Calculated properties

| Crystal | Space group | Functional | Result |
|---|---|---|---|
| K$_6$InF$_{12}$ | R$\bar{3}$ | r2SCAN | closest F–F contact distance 1.97 Å; minimum In–F interatomic distance 2.09 Å; minimum K–F interatomic distance 2.59 Å |
| Ba$_2$MoN$_3$ | Cmce | r2SCAN | minimum Mo–N interatomic distance 1.84 Å; minimum Ba–N interatomic distance 2.74 Å |
| Cu$_2$ScTe$_3$ | P2$_1$/m | r2SCAN+rVV10 | minimum Cu–Te interatomic distance 2.58 Å; minimum Sc–Te interatomic distance 2.81 Å |
| FrBrF$_2$ | R$\bar{3}$m | r2SCAN | minimum Br–F interatomic distance 1.97 Å; minimum Fr–F interatomic distance 3.09 Å |
| Li2In2SiSe6 | Cc | r2SCAN+rVV10 | minimum Si–Se interatomic distance 2.25 Å; minimum In–Se interatomic distance 2.60 Å; minimum Li–Se interatomic distance 2.62 Å |
| KErSnI$_6$ | P312 | r2SCAN+rVV10 | minimum Er–I interatomic distance 3.00 Å; minimum Sn–I interatomic distance 3.16 Å; minimum K–I interatomic distance 3.45 Å |
| Na$_2$CuAlF$_7$ | Imma | r2SCAN | minimum Al–F interatomic distance 1.80 Å; minimum Cu–F interatomic distance 1.88 Å; minimum Na–F interatomic distance 2.21 Å |
| Cu$_2$In$_2$Sn | C2/c | r2SCAN | closest Cu–Cu contact distance 2.54 Å; minimum Cu–In interatomic distance 2.62 Å; minimum Cu–Sn interatomic distance 2.68 Å |